[r2SCAN on r2SCAN+rVV10 geometries] clean Si-Co-Si trilayer-terminated CoSi₂(111), surface Si atom (bonded to 3 Co and 2 Si, and to I of the adsorbate; level with the adsorbate-free surface's top heavy atom) beside reacted HI (split into I (on Co and Si) and H (on Co)), coverage 0.91 per nm² (remark: other products may be lower): ground-state Bader charge of Si = 0.94 e, Bader charge of Si with the core hole (hole charge included) = -0.11 e
[r2SCAN+rVV10] unsupported single-layer h-BN containing one B monovacancy (V_B) with a single Br atom on it, where it lands: distance d from the membrane midplane = 2.06 Å, partial charge on Br (Bader) = 0.16 e, magnetic moment in the PAW sphere of Br = 0.00 μB, distance d(Br–N) from the guest Br to the sheet's closest N = 1.88 Å, largest shift in position of a sheet atom = 0.80 Å, total spin moment Ms = 0.00 μ_B
[r2SCAN+rVV10] pristine p(2×2)-reconstructed Si(100) with buckled dimers, C atom (bonded to H and 2 C, and to Si of the surface) of intact adsorbed CoCp(CO)2, coverage 0.85 per nm² (remark: partly dissociated, with a bond stretched by over 18%): carbon–hydrogen bond length = 1.10 Å, bonded C–C distance = 1.53 Å, adsorbate–surface C–Si bond length = 1.91 Å, height h above the top non-H atom of the adsorbate-free slab = 1.6 Å
[HISS] wurtzite AlN (P63mc), Y on Al's site next to a vacancy of Al, net spin 1 μB at charge -2 and 0 μB at charge -3, in a metastable form at charge -3 (remark: the carrier changes its orbital on the way; such barriers missed their lab check, and real ones can be far lower): electron capture barrier Eb (classical, CCD, initial charge state q = -2) = 2.43 eV, Marcus activation energy for electron capture by the defect in charge state -2 = 0.87 eV, Marcus barrier for valence-band hole capture by the -3 charge state = 1.00 eV
[LAK on r2SCAN geometries] amorphous phase of In-Ga-Zn-O with 5:1:6 cation stoichiometry, O atom (bonded to 2 In and 2 Zn; 2.83 Å from the defect) at interstitial H (charge -1; as a hydroxyl; nearest metals Zn at 2.4 Å, Zn at 2.5 Å, In at 2.6 Å, In at 2.6 Å and In at 3.1 Å) (remark: such values missed their lab check; a learned potential made the glass; it may ionize in a larger cell; metals trap two of the electrons, and in HSE06 such forms are almost never as stable as charge +1; includes a lasting rearrangement of the glass): electric quadrupole coupling constant C_Q of the O-17 nucleus = -3.48 MHz
[HSE06] 4H-SiC (P63mc), Si on C's site next to a vacancy of C, 4H polytype, charge -1, spin 1/2, on the quasi-cubic site of C and the quasi-cubic site of C, about C1 symmetry, nucleus: Si with 4 Si at 2.17 to 2.22 Å, part of the defect, 3.35 Å from the atom with the most spin (remark: the isotropic part lacks core polarization): Si-29 contact hyperfine constant = 4.00 MHz, anisotropic ²⁹Si hyperfine constant b (A∥ = a + 2b) = 0.50 MHz
[B2GP-PLYP-D3(BJ)//ωB97X-D3(BJ)] reaction TiClBr₃(g) + e⁻ → TiBr₃⁺(g) + Cl(g) + 2e⁻ (remark: not checked against measurements): 0 K thermochemical limit for the reaction = 12.43 eV
[CCSD(T)//PBE0-D3(BJ)] the gas-phase reaction TiCpMe3 → TiCpMe2 + Me: enthalpy of bond dissociation at 298 K = 242.3 kJ/mol
[r2SCAN-D4//ωB97X-D3(BJ)] gas-phase reaction e + PdF₂ → PdF + F⁺ + 2e (remark: not checked against measurements; a ground state's spin is unsure): 0 K thermochemical limit for the reaction = 21.02 eV
[rev-vdW-DF2] SiHCl(ads) → SiH(ads) + Cl(ads) on the Mo(110) surface (remark: not checked against measurements): ΔEr (each adsorbed species calculated separately) = -0.96 eV
[r2SCAN+rVV10 on r2SCAN geometries] cubic nickel disilicide (Fm-3m), cleavage along the (110) plane, fluorite-type structure, cut between atomic planes 1.90 Å apart, with Ni and Si outermost on both sides (remark: not checked against measurements): relaxed work of separation W_sep in the 1×1 surface cell (both surfaces combined) = 2.95 J m-2, ideal work of separation W_sep to create two unrelaxed surfaces = 3.23 J m-2, critical stress σc for rigid cleavage, estimated at the r²SCAN peak-stress opening = 24.8 GPa
[DD-PBE0 on HSE06 geometries] monoclinic indium gallium zinc oxide (P2/m), oxygen–zinc divacancy, Ga and Zn ordered in rows, charge +1, spin 1/2, on the O site with 2 Ga and 2 Zn at a mean 1.99 Å, about C1 symmetry, nucleus: Ga with 4 O at 1.84 to 1.96 Å, 3.84 Å from the atom with the most spin (remark: the isotropic part lacks core polarization): ⁶⁹Ga isotropic hyperfine coupling = -8.82 MHz, b(⁶⁹Ga) (axial hf term, A∥ = a + 2b) = 0.23 MHz
[LC-ωPBE-D3(BJ)/SMD//B3LYP-D4 with no outer waters] the aqueous conversion of [CoCl2(H2O)4] (octahedral, quartet) to [CoCl2(H2O)3] (trigonal bipyramidal, quartet), balanced by liquid water (remark: not checked against measurements): ΔG° at 25 °C = -8.5 kJ/mol
[transition-state theory on optB88-vdW//r2SCAN+rVV10 (no better than guessing on published processes)] bare W(110) surface versus an amorphous Si₃N₄ surface with 4.3 NH₂ per nm² and 4.3 NH per nm², initial uptake of methoxo(methyl)bis(methylcyclopentadienyl)hafnium after the inhibitor 3-hexyne (100 Pa; a layer with a one-molecule gap in each cell wherever it stays), precursor at 10 Pa (remark: r2SCAN+rVV10 missed its lab check on sticking probabilities; first steps on ideal surfaces, not a film's selectivity; one patch of a glass that a learned potential made; the slab has a lower form; this approach missed its lab check on selectivity; uptake on W(110) is rough): log10 of the W(110)/Si₃N₄ uptake rate ratio at 150 °C = -0.8, log10 of the W(110)/Si₃N₄ uptake rate ratio at 250 °C = -0.5, log10 of the W(110)/Si₃N₄ uptake rate ratio at 350 °C = -0.3
[r2SCAN+rVV10] bare MgO(100), Cl atom (bonded to Al) of intact adsorbed AlCl3, coverage 0.71 per nm²: chlorine–aluminum bond length = 2.12 Å, height h above the top non-H atom of the adsorbate-free slab = 3.1 Å
[rev-vdW-DF2 on r2SCAN+rVV10 geometries] Si₂₈B₆P₄O₇₅ glass (a borophosphosilicate with Si, B and P in the atomic proportions 14:3:2), reaction Si-O + NH3 → Si-NH2 + H-O of one molecule with one Si-O bond, at one 1.65 Å bond picked for a low product, with the attacked Si bonded to 4 O, and the leaving O to 1 P and 1 Si at an angle of 137° to the bond (remark: the same calculation in r2SCAN+rVV10 missed its lab check on reaction energies; the glass is a bond-switching model): E(product) − E(empty glass) − E(free molecule) = -0.08 eV
[a collision-limit estimate on ωB97M(2)//PBE0-D3(BJ) with Lindemann falloff] gas-phase reaction Ru(CH2CHCHCH2)(CO)3 → Ru(CH2CHCHCH2)(CO)2 + CO (remark: not checked against measurements): lg(k_upper / s⁻¹) at 300 °C, 100 Pa of N₂ = 2.5
[LDA] polar orthorhombic (Pca2_1) Hf₀.₅Zr₀.₅O₂, Y on 12.5% of cation sites, Ti on 6.25% of cation sites, compensating O vacancies on 3.12% of O sites, stress-free, one quasi-random Hf13Zr13Y4Ti2O62 cell, single domain, axis 1 the long one and 3 along the polarization as counted from fluorite (remark: not checked against measurements; the polar phase is strongly distorted): C11 = 356 GPa, C22 = 400 GPa, C33 = 393 GPa, C23 = 138 GPa, C13 = 120 GPa, C12 = 152 GPa
[PBEsol + Boltzmann transport with a constant mean free path] tetragonal Pb2 Pt1 (I4/mcm), r2SCAN structure (remark: not checked against measurements): orbital contribution to the transverse MR ratio (3-axis avg., B·λ = 100 T·nm) = 3.0 %, orbital contribution to the transverse MR ratio (3-axis avg., B·λ = 1000 T·nm) = 73 %, orbital Δρ/ρ (B ∥ I, three-axis average, Bℓ = 100 T nm) = 1.9 %, orbital Δρ/ρ (B ∥ I, three-axis average, Bℓ = 1000 T nm) = 29 %
[HISS] SiO₂/Si(001), Si dangling bond (backed by three Si, a model of the Pb1 centre) near the interface, 0.6 Å into the Si from interface 2, total charge 0, reaction: Si-H + NH3 → Si-NH2 + H2 (remark: one path at one site in one model; an end point may not be fully relaxed; the path dips below its start; not checked against measurements): initial-state energy relative to the isolated neutral passivated site and gas-phase NH₃ = 1.11 eV
[B3LYP-D4/C-PCM with 12 explicit outer waters] [Cu(C₆H₄O₂)₂]²⁻ in aqueous solution, square planar, doublet, ligand bound by 4 phenolic O; ligand, in any protonation state: catecholate: mean bond length from Cu to the ligand's phenolic O = 1.959 Å, number of solute–outer water hydrogen bonds with the solute as donor = 0.00, number of solute–outer water hydrogen bonds with the solute as acceptor = 9
[r2SCAN+rVV10] amorphous hydrogenated silicon nitride (SiN:H) with 20 atomic percent hydrogen (simulation cell Si₄₄N₆₂H₂₆), reaction Si-H + HF → Si-F + H2 of one molecule with one Si-H bond, at one 1.47 Å bond picked as typical, with the attacked Si bonded to H at 1.47, N at 1.74, N at 1.75 and N at 1.77 Å, and the leaving H to 1 Si (remark: this method missed its lab check on reaction energies; the glass is a bond-switching model): ΔGr (byproduct removed to the gas phase, T = 25 °C, pi = 1 bar for every gas) = -1.53 eV, ΔGr (byproduct removed to the gas phase, T = 400 °C, pi = 1 bar for every gas) = -1.45 eV, ΔGr (byproduct removed to the gas phase, T = 900 °C, pi = 1 bar for every gas) = -1.36 eV
[r²SCAN] amorphous phase of In-Ga-Zn-O with 2:2:1 cation stoichiometry, Zn atom (bonded to 4 O; 3.65 Å from the defect) at interstitial H (charge -1; as H on metal; nearest metals Zn at 1.6 Å, In at 2.1 Å, Ga at 2.7 Å, In at 2.8 Å and In at 3.3 Å) (remark: not checked against measurements; a learned potential made the glass; usually not the lowest form at this charge; includes a lasting rearrangement of the glass; without the cell's charged background, about 0.2 eV higher per unit of positive charge; with the core hole its sign may differ): Zn 1s XPS binding energy shift (initial-state approximation) referenced to the mean of all Zn sites in the defect-free film = -0.10 eV, initial-state chemical shift of the Zn 1s XPS binding energy from the same atom's defect-free value = 0.19 eV
[HSE06] O vacancy near the amorphous Al₂O₃/amorphous InGaZnO₄ interface, 2.0 Å into the amorphous Al2O3 from interface 1, at a site bonded to 2 Al + 1 In (remark: one site in one model; a metastable level; this method missed its lab check): thermodynamic transition level ε(+1/0) relative to the valence band maximum of amorphous InGaZnO₄ = 2.37 eV, thermodynamic transition level (+1/0), energy below the conduction band minimum of amorphous InGaZnO₄ = 0.26 eV, thermodynamic transition level ε(+1/0) relative to the valence band maximum of amorphous Al₂O₃ = 2.05 eV, thermodynamic transition level (+1/0), energy below the conduction band minimum of amorphous Al₂O₃ = 3.39 eV
[r2SCAN+rVV10] α-cristobalite SiO2(101) with 4.9 single silanols per nm², reaction O-H* + SiHCl3 → O-SiCl3* + H2 (first ligand exchange), 1.63 nm² cell: H-H distance at the transition state (a bond that the reaction forms) = 1.14 Å, saddle-point distance R(Si···O) of the bond formed in the reaction = 1.77 Å, TS bond length of the scissile O-H bond = 1.15 Å, TS bond length of the scissile Si-H bond = 1.63 Å, TS imaginary frequency (lower bound) = 1270 cm⁻¹
[r2SCAN-D4//ωB97X-D3(BJ)] NH₂⁻ formation from GeF₃(NH₂) by gas-phase DEA with loss of neutral GeF₃ (remark: not checked against measurements): 0 K thermochemical limit for the reaction = 3.07 eV
[r2SCAN molecular dynamics] initially clean W(110) with 3.5 H atoms added per nm², recoil ejection of H from the surface, kick along the outward normal to the H atom, which has 3 H-W bonds to the surface and is outermost, 0.85 nm² cell at 0 K, one trajectory after a recoil of 3.352 eV: magnetisation integrated within the H's atomic spheres at t = 2.18 fs = 0.00 μ_B, magnetisation integrated within the H's atomic spheres at t = 4.72 fs = 0.00 μ_B, magnetisation integrated within the H's atomic spheres at t = 8.14 fs = 0.00 μ_B, magnetisation integrated within the H's atomic spheres at t = 12.28 fs = 0.31 μ_B, magnetisation integrated within the H's atomic spheres at t = 20.51 fs = 0.36 μ_B
[B3LYP-D4/C-PCM] second intermediate formed during Si–N scission of the Si3N4 model cluster Si(NHSiH₃)₃-NH₂ by NH₂O⁻ in water, 3 further explicit waters, etchant at 1 mol/L, associative path; at this point: adduct: r(Si–N_leaving) = 2.059 Å, new Si–O bond length = 1.704 Å, ∠(new ligand–central atom–leaving group) = 82 °
[RPBE//rev-vdW-DF2] SiH₃I(ads) → SiH₃(ads) + I(ads) on Si-terminated C54-phase TiSi₂(111) (remark: it probably has a faster way to split): apparent activation energy relative to the gas-phase reactant = 0.58 eV
[PBE0-D3(BJ)//ωB97X-D3(BJ)] gas-phase dissociation Mo(iPrCp)H → MoH + iPrCp (remark: not checked against measurements; a ground state's spin is unsure): 0 K bond dissociation energy = 2.94 eV
[PBEsol ΔSCF on r2SCAN+rVV10 geometries] Ru(0001), with a quarter layer of O in hcp hollows (2×2), F atom (in C4F5; bonded to C; F-C 1.39 Å; one of 3 alike) of reacted hexafluorobutadiene (split into F (on Ru) and C4F5 (on O and Ru)), coverage 0.99 per nm² (remark: its lab check passed, but had no case like this; other products may be lower): binding energy Eb of the fluorine 1s level with respect to the Fermi energy after calibration to one experimental line = 685.30 eV
[ωB97M-V//ωB97X-D3(BJ)] gas-phase dissociation MgCl(NMe2) → Mg(NMe2) + Cl (remark: not checked against measurements): 0 K bond dissociation energy = 4.91 eV